Mo2Co5Rh [Amm2, #38] ((010)-plane biaxial strain: +3%, cell clamped out of plane) was studied in HSE03, where its net moment equals 1.02 μB/atom.